Compound  Space group  Case  Theory  Remark  Electron affinity [eV]  experiment
Sr2ZrTiO6  I4/m  (100) surface, 11.4 Å film  DFT (r2SCAN)  -  2.93  -
matlockite-type SrFBr  P4/nmm  (100) surface, 6.3 Å film  revPBE  -  1.51  -
TiS<sub>3</sub>  -  two-dimensional structure  hybrid DFT (HSE06)  -  4.65  -
Ge<sub>4</sub>H  -  two-dimensional structure  DFT (PBEsol)  -  4.04  -
antifluorite SnMg<sub>2</sub>  -  (111) facet, 3.9 Å thin film  DFT (r2SCAN)  -  3.10  -
rutile-type ZrO<sub>2</sub>  P4<sub>2</sub>/mnm  (001) facet, 4.9 Å thin film  HSE06@PBE  -  1.54  ZrO2 (phase not stated): electron affinity = 2.5 eV
ordered Hg<sub>0.5</sub>Zn<sub>0.5</sub>Se<sub>0.5</sub>Te<sub>0.5</sub>  R3m  (11-20) facet, 6.6 Å thin film  PBE+D4  -  4.03  -
HfSSe  R3m  two-dimensional structure, thickness of 4 layers  PBE+D3(BJ)  doubtful  6.26  -
α-quartz GeO<sub>2</sub>  P3<sub>1</sub>21  (0001) facet, 9.4 Å thin film  DFT (PBEsol)  -  5.03  -
zinc blende CdO  -  (110) facet, 5.4 Å thin film  PBE+D3  -  4.58  -
ordered In<sub>0.25</sub>Ga<sub>0.75</sub>Te  -  two-dimensional structure  DFT (r2SCAN)  -  3.85  -
Ga2TeSe  R3m  sheet, 1 layer  PBE+D3(BJ)  doubtful  3.82  -